Compound; Symmetry; Method; Cell volume per atom [Å^3/atom]
La3Cu2In9; Immm; r²SCAN; 24.8
Sc3Ga4Ge2; P-62m; r²SCAN; 17.8
Ni5GeSb; P4/mmm; r²SCAN; 12.9
ScIr3B3; P63/m; r²SCAN; 12.2
W2Rh2Pt; C2/c; r²SCAN; 14.8
ZnMnO3; Pnma; r2SCAN+U; 9.2
Ag2Zn2Ga; P4/mbm; r²SCAN; 17.0
Rb2TlAgBr4; Cmcm; r2SCAN+rVV10; 35.7
Cs3CePu2S6; C2/m; r2SCAN+rVV10; 30.6
Ta7Ir6; R-3m; r²SCAN; 16.4
Tl2MnI2Br4; C2/m; r2SCAN+U+rVV10; 31.9
Ba4AuAsO; Cmcm; r2SCAN+rVV10; 32.5